Sc4InGa2N7 (I4mm) was studied in r2SCAN, where its unit cell dimension a equals 3.175 Å and its c equals 31.01 Å.
Mg substituting for Sc (13-fold site) in Sc3CoAu2 (P4/mmm) (1 in 12) was studied in r2SCAN, where its unit cell dimension a equals 3.273 Å, its c equals 10.08 Å, its average distance from the impurity site to the 13 nearest atoms equals 2.986 Å and its volume change per atom equals -0.739 %.
Lu3YLa2O9 (P3m1) was studied in HSE06, where its unit cell dimension a equals 3.713 Å and its c equals 17.70 Å.
Within r2SCAN+D3(BJ), Ga2RaBr6 (R3) is found to have a unit cell dimension a of 7.189 Å, a c of 22.30 Å, a D_calc of 4.217 g/cm3, a mean distance to the closest neighbouring atom of 2.499 Å and an average layer spacing d_avg of 7.433 Å.